First-principles data

formula & case & functional & remark & preferred charge state for a Fermi level at the valence band top of amorphous InGaZnO₄ [e] & thermodynamically stable charge state for EF at the a-InGaZnO₄ CBM [e] \\
\hline
O-vacancy defect with 2 added H near the interface of amorphous SiO₂ on amorphous InGaZnO₄, model 2 & 0.4 Å into the amorphous SiO2 from interface 1 & TASK & one site in one model; shallow levels aren't counted; the passivant doesn't stay bonded at the defect; includes a wider rearrangement of the stack; its depth differs with its charge & 4 & 0.00 \\
V_O with added N near the a-Al₂O₃/a-InGaZnO₄ interface & 5.1 Å into the amorphous Al2O3 from interface 1 & r2SCAN meta-GGA & one site in one model; shallow levels aren't counted & 1 & -1 \\